Calculated properties

## Hf<sub>5</sub>ZrC<sub>4</sub>N<sub>2</sub> in P3m1, S substitutional on C (site 1 of 4), sublattice concentration 1/16
PBEsol results
density of states N(E) averaged over approximately E<sub>F</sub> ± 0.4 eV: 0.203 states/eV per atom

## Ti<sub>6</sub>NiBi<sub>2</sub> in P31m, neutral Ni self-interstitial, supercell size: 27 atoms
PBEsol results
density of states N(E) averaged over approximately E<sub>F</sub> ± 0.4 eV: 0.924 states/eV per atom

## TaNb<sub>2</sub>MoCo<sub>12</sub> in I4mm, neutral antisite Ta on the Co sublattice (site 1 of 4), supercell size: 32 atoms
PBEsol results
density of states N(E) averaged over approximately E<sub>F</sub> ± 0.4 eV: 0.939 states/eV per atom

## TaIrAl in P-62m
HSE06 results
density of states N(E) averaged over approximately E<sub>F</sub> ± 0.4 eV: 0.303 states/eV per atom

## Sc7BCl12 in R-3, Hf substituting for Sc (next to 6 Cl), 1 in 14
HSE06 results
density of states N(E) averaged over approximately E<sub>F</sub> ± 0.4 eV: 0.266 states/eV per atom

## CaMgAu<sub>2</sub> in P4/mmm
PBEsol results
density of states N(E) averaged over approximately E<sub>F</sub> ± 0.4 eV: 0.400 states/eV per atom

## Mo<sub>3</sub>Al<sub>2</sub>C in P4<sub>1</sub>32, W substitutional on Mo, sublattice concentration 1/12
HSE06 results
remark: doubtful: the cell isn't fully relaxed
density of states N(E) averaged over approximately E<sub>F</sub> ± 0.4 eV: 0.453 states/eV per atom

## Li<sub>2</sub>BaMg<sub>2</sub>Si<sub>2</sub> in R-3m, Au substitutional on Li, sublattice concentration 1/14
PBEsol results
density of states N(E) averaged over approximately E<sub>F</sub> ± 0.4 eV: 0.203 states/eV per atom

## Ta<sub>4</sub>AlC<sub>3</sub> in P6<sub>3</sub>/mmc
AM05 results
density of states N(E) averaged over approximately E<sub>F</sub> ± 0.4 eV: 0.301 states/eV per atom

## BaPtSnGe2 in I4mm
LDA results
density of states N(E) averaged over approximately E<sub>F</sub> ± 0.4 eV: 0.369 states/eV per atom

## RuNbO<sub>4</sub> in R-3m, neutral Nb vacancy defect, supercell size: 24 atoms
r2SCAN results
density of states N(E) averaged over approximately E<sub>F</sub> ± 0.4 eV: 0.163 states/eV per atom

## MgYSn<sub>2</sub> in I4/mmm, neutral antisite Mg on the Sn sublattice, supercell size: 36 atoms
r2SCAN results
density of states N(E) averaged over approximately E<sub>F</sub> ± 0.4 eV: 0.472 states/eV per atom

## TiRu<sub>3</sub>P<sub>2</sub> in Pmc2<sub>1</sub>, neutral Ru vacancy defect (site 2 of 3), supercell size: 24 atoms
PBEsol results
density of states N(E) averaged over approximately E<sub>F</sub> ± 0.4 eV: 0.617 states/eV per atom

## HfTaSnSe<sub>6</sub> in P3m1, Bi substitutional on Sn, sublattice concentration 1/4
rev-vdW-DF2 results
density of states N(E) averaged over approximately E<sub>F</sub> ± 0.4 eV: 0.347 states/eV per atom

## CaRuGa<sub>2</sub> in R-3m
r2SCAN results
density of states N(E) averaged over approximately E<sub>F</sub> ± 0.4 eV: 0.454 states/eV per atom

## Sr<sub>2</sub>Pd<sub>4</sub>Zn<sub>3</sub>Al in P-4m2, neutral Zn vacancy defect (4-fold site), supercell size: 30 atoms
PBEsol results
density of states N(E) averaged over approximately E<sub>F</sub> ± 0.4 eV: 0.370 states/eV per atom

## Rh<sub>6</sub>Al<sub>2</sub>B in Fm-3m, Cd substitutional on Al, sublattice concentration 1/8
PBEsol results
density of states N(E) averaged over approximately E<sub>F</sub> ± 0.4 eV: 0.760 states/eV per atom

## TlSe-type In<sub>0.5</sub>Ga<sub>0.5</sub>Se, neutral In vacancy defect, supercell size: 32 atoms
LDA results
remark: doubtful: a reported test of magnetic order or of stability may not show what is said of it
density of states N(E) averaged over approximately E<sub>F</sub> ± 0.4 eV: 0.253 states/eV per atom

## Sr<sub>2</sub>CdAg<sub>4</sub>Ga<sub>3</sub> in P-4m2
r2SCAN results
density of states N(E) averaged over approximately E<sub>F</sub> ± 0.4 eV: 0.495 states/eV per atom

## CaTl3 in Pm-3m
HSE06 results
density of states N(E) averaged over approximately E<sub>F</sub> ± 0.4 eV: 0.453 states/eV per atom

## Ca<sub>3</sub>LaY<sub>3</sub>Te<sub>8</sub> in R-3m, neutral Ca vacancy defect, supercell size: 30 atoms
r2SCAN+D3(BJ)-ATM results
density of states N(E) averaged over approximately E<sub>F</sub> ± 0.4 eV: 0.260 states/eV per atom

## Pt<sub>5</sub>PdCo<sub>4</sub>Ni<sub>2</sub> in Imm2
r2SCAN results
remark: doubtful: the run may have ended in a false, metastable or unconverged electronic or spin state
density of states N(E) averaged over approximately E<sub>F</sub> ± 0.4 eV: 0.809 states/eV per atom

## CoAuIn<sub>3</sub> in P3m1
r2SCAN results
remark: doubtful: the average over energy may be far from the value at the Fermi level itself, and can even change the other way
density of states N(E) averaged over approximately E<sub>F</sub> ± 0.4 eV: 0.378 states/eV per atom

## YbRu<sub>2</sub>Ge<sub>2</sub> in I4/mmm, neutral antisite Ge on the Ru sublattice, supercell size: 25 atoms
r2SCAN results
remark: doubtful
density of states N(E) averaged over approximately E<sub>F</sub> ± 0.4 eV: 2.458 states/eV per atom

## HfFe4Al in F-43m, neutral Hf vacancy, 24-atom cell
r2SCAN results
density of states N(E) averaged over approximately E<sub>F</sub> ± 0.4 eV: 0.742 states/eV per atom
spin polarization around the Fermi energy: -27.05 %
net spin magnetization integrated over the cell: 33.87 μ_B
highest spin magnetic moment among all atomic sites: 2.428 μ_B

## BaScIrO<sub>6</sub> in P312, neutral O vacancy defect, supercell size: 27 atoms
PBEsol results
remark: doubtful
density of states N(E) averaged over approximately E<sub>F</sub> ± 0.4 eV: 0.386 states/eV per atom
spin polarization around the Fermi energy: 51.22 %
net spin magnetization integrated over the cell: 4 μ_B
highest spin magnetic moment among all atomic sites: 1.148 μ_B

## MnCo3B2 in Fmm2, neutral Mn-on-Co antisite (next to 4 B, 7 Co and 4 Mn), 36-atom cell
PBEsol results
density of states N(E) averaged over approximately E<sub>F</sub> ± 0.4 eV: 0.877 states/eV per atom
spin polarization around the Fermi energy: -15.40 %
net spin magnetization integrated over the cell: 29.85 μ_B
highest spin magnetic moment among all atomic sites: 2.122 μ_B

## Sc<sub>4</sub>InSnC<sub>2</sub> in P-6m2
LDA results
density of states N(E) averaged over approximately E<sub>F</sub> ± 0.4 eV: 0.494 states/eV per atom

## Y<sub>2</sub>Cr<sub>2</sub>C<sub>3</sub> in C2/m
AM05 results
density of states N(E) averaged over approximately E<sub>F</sub> ± 0.4 eV: 0.626 states/eV per atom

## 211 MAX phase Ta<sub>2</sub>AlC, Ir substitutional on Ta, sublattice concentration 1/16
PBEsol results
density of states N(E) averaged over approximately E<sub>F</sub> ± 0.4 eV: 0.359 states/eV per atom

## Ti4MnAu3 in P4/mmm, neutral Ti-on-Au antisite (12-fold site), 32-atom cell
PBEsol results
density of states N(E) averaged over approximately E<sub>F</sub> ± 0.4 eV: 1.037 states/eV per atom
spin polarization around the Fermi energy: -0.34 %

## Y<sub>5</sub>RhAu<sub>4</sub> in P4/mmm, neutral Y vacancy defect (site 2 of 3), supercell size: 40 atoms
r2SCAN results
density of states N(E) averaged over approximately E<sub>F</sub> ± 0.4 eV: 0.602 states/eV per atom